Calculated properties

pristine Cu(111), reaction Hf(NMe2)4 → C8H23HfN4* + H* (by C-H scission; Hf(NMe2)4 = tetrakis(dimethylamido)hafnium) at a full inhibitor layer of methanethiol (bound by MeSH → CH3S* + ½ H2; 6.1 per nm²), less one molecule per cell,, 1.48 nm² periodic slab, gas held at 10 Pa by transition-state theory on optB88-vdW//r²SCAN+rVV10 (remark: not checked against measurements; a product has no bond to the surface, and might desorb; assumes that the H is carried off; the inhibitors move aside, over an unknown barrier; with estimated vibrations) -> lg(r_net / s⁻¹) per site, competing pathways excluded, T = 150 °C -6.6, lg(r_net / s⁻¹) per site, competing pathways excluded, T = 250 °C -6.4, lg(r_net / s⁻¹) per site, competing pathways excluded, T = 350 °C -6.2
bare W(110), reaction [C5H7O2]* + MoO2Cl2 → Cl* + [C5H7O2]MoO2Cl* at a full inhibitor layer of acetylacetone (enol) (bound by Hacac → C5H7O2* + ½ H2; 2.7 per nm²), 1.48 nm² cell, gas at 10 Pa by transition-state theory on r²SCAN+rVV10 (remark: not checked against measurements; an unconfirmed saddle; the product can fall back, so it assumes a further step that takes 1 s; the top may be a constrained point on the way into the layer; with estimated vibrations) -> lg(r_net / s⁻¹) per site, competing pathways excluded, T = 250 °C -12.9, lg(r_net / s⁻¹) per site, competing pathways excluded, T = 400 °C -13.2, lg(r_net / s⁻¹) per site, competing pathways excluded, T = 550 °C -13.3
amorphous Al₂O₃ surface bearing 7.2 OH groups per nm², reaction OH* + CF3C2H4SH → C3H4F3S* + H2O, 1.11 nm² periodic slab, gas held at 10 Pa by transition-state theory on HSE06-D3(BJ)//r²SCAN+rVV10 (remark: r2SCAN+rVV10 missed its lab check on sticking probabilities; a lower path may exist; one patch of a glass that a learned potential made; the slab has a lower form) -> lg(r_net / s⁻¹) per site, competing pathways excluded, T = 150 °C -2.3, lg(r_net / s⁻¹) per site, competing pathways excluded, T = 250 °C -2.2, lg(r_net / s⁻¹) per site, competing pathways excluded, T = 350 °C -2.1, lg(r_net / s⁻¹) per site, competing pathways excluded, T = 450 °C -2.1
amorphous HfO2 with 6.7 OH per nm², reaction O-H* + HfCp2Me2 → O-Hf(C5H5)Me2* + CpH (HfCp2Me2 = bis(cyclopentadienyl)dimethylhafnium) at a full inhibitor layer of bis(dimethylamino)dimethylsilane (bound by SiMe2(NMe2)2 + H* → SiC4H12N* + C2H7N; 1.7 per nm²), 1.19 nm² cell, gas at 10 Pa by transition-state theory on optB88-vdW//r²SCAN+rVV10 (remark: not checked against measurements; an upper limit; from a constrained structure, not a true saddle; includes a rearrangement of the surface; one patch of a glass that a learned potential made; the final products' energy is unknown; the true top may be higher; with estimated vibrations) -> lg(r_net / s⁻¹) per site, competing pathways excluded, T = 150 °C -24.2, lg(r_net / s⁻¹) per site, competing pathways excluded, T = 250 °C -20.1, lg(r_net / s⁻¹) per site, competing pathways excluded, T = 350 °C -17.3
amorphous SiO₂ surface bearing 4.1 OH groups per nm², reaction O-H* + HfCp(NMe2)3 → O-Hf(C5H5)(NMe2)2* + HNMe2 (HfCp(NMe2)3 = (cyclopentadienyl)tris(dimethylamido)hafnium) at a full inhibitor layer of benzotriazole (bound by benzotriazole + OH* → C6H4N3* + H2O; 2.1 per nm²), 1.45 nm² periodic slab, gas held at 10 Pa by transition-state theory on ωB97M-V//r²SCAN+rVV10 (remark: not checked against measurements; from a constrained structure, not a true saddle; one patch of a glass that a learned potential made; the slab has a lower form; the top may be a constrained point on the way into the layer; with estimated vibrations) -> lg(r_net / s⁻¹) per site, competing pathways excluded, T = 150 °C 4.1, lg(r_net / s⁻¹) per site, competing pathways excluded, T = 250 °C 3.1, lg(r_net / s⁻¹) per site, competing pathways excluded, T = 350 °C 1.9
pristine Mo(110), reaction [C2H5O]* + MoO2Cl2 → Cl* + [C2H5O]MoO2Cl* at a full inhibitor layer of ethanol (bound by EtOH → C2H5O* + ½ H2; 5.9 per nm²), 1.54 nm² periodic slab, gas held at 10 Pa by transition-state theory on r²SCAN+rVV10 (remark: not checked against measurements; from a constrained structure, not a true saddle; other bonds change too; the adsorbed precursor is ionized, so this holds only at about one per cell; the separated products may be too high; the top may be a constrained point on the way into the layer; with estimated vibrations) -> lg(r_net / s⁻¹) per site, competing pathways excluded, T = 250 °C 4.2, lg(r_net / s⁻¹) per site, competing pathways excluded, T = 400 °C 3.7, lg(r_net / s⁻¹) per site, competing pathways excluded, T = 550 °C 3.1
clean (100)-oriented TiN surface, reaction [C4H4N]* + Ru(tmm)(CO)3 → [C4H4N]Ru(tmm)(CO)2* + CO (Ru(tmm)(CO)3 = tricarbonyl(trimethylenemethane)ruthenium) at a full inhibitor layer of pyrrole (bound by pyrrole → C4H4N* + ½ H2; 3.9 per nm²), 1.78 nm² periodic slab, gas held at 10 Pa by transition-state theory on rev-vdW-DF2//r²SCAN+rVV10 (remark: not checked against measurements; a higher saddle may lie on the way; from a constrained structure, not a true saddle; its electronic state is in doubt; other bonds change too; with estimated vibrations) -> lg(r_net / s⁻¹) per site, competing pathways excluded, T = 150 °C -23.4, lg(r_net / s⁻¹) per site, competing pathways excluded, T = 250 °C -19.4, lg(r_net / s⁻¹) per site, competing pathways excluded, T = 350 °C -16.6
a-Si₂N₂O with mixed termination (1.7 NH₂ + 3.4 OH + 3.4 NH per nm²), reaction OH* + aniline → NHPh* + H2O, 1.18 nm² periodic slab, gas held at 10 Pa by transition-state theory on r²SCAN+rVV10 (remark: this method missed its lab check on sticking probabilities; its edge-sharing tetrahedra may be unusually reactive; one patch of a glass that a learned potential made; the slab has a lower form; with estimated vibrations) -> lg(r_net / s⁻¹) per site, competing pathways excluded, T = 150 °C -12.0, lg(r_net / s⁻¹) per site, competing pathways excluded, T = 250 °C -9.9, lg(r_net / s⁻¹) per site, competing pathways excluded, T = 350 °C -8.4, lg(r_net / s⁻¹) per site, competing pathways excluded, T = 450 °C -7.4